Q: What does r2SCAN+D4 give for Zn2SrCl4F2 (C2/m, No. 12) (remark: doubtful: the cell and its end members may not have kept one structure)?
A: The energy of mixing from SrZn2F6 and SrZn2Cl6 in the C2/m structure is 29.38 meV/atom.